Computed values

According to HSE06, Mg on Hf's site near the interface of amorphous HfO2 on amorphous SiO2 (0.2 Å into the amorphous SiO2 from interface 2, at a site bonded to 7 O) (remark: one site in one model; includes a wider rearrangement of the stack; involves a charge at which the stack's own anions bond to each other; not converged with the cell's size; this method missed its lab check) has a thermodynamic transition level ε(0/-2) relative to the valence band maximum of amorphous HfO2 of 1.45 eV, a trap depth below the conduction band of amorphous HfO2, 0/-2 transition of 4.11 eV, a thermodynamic transition level ε(0/-2) relative to the valence band maximum of amorphous SiO2 of 1.91 eV and a trap depth below the conduction band of amorphous SiO2, 0/-2 transition of 5.56 eV. At the HISS level, interstitial-type O defect near the boundary of non-crystalline HfO2 on non-crystalline Al2O3 (in amorphous Al2O3, 1.7 Å away from interface 1, relaxed coordination 2 × Al + 1 × Hf in charge state +2 and 3 × Al in charge state -2) (remark: one site in one model; a metastable level in HSE06; its depth differs with its charge; the same calculation in HSE06 missed its lab check) shows a thermodynamic transition level ε(0/-1) relative to the valence band maximum of amorphous HfO2 of 3.13 eV.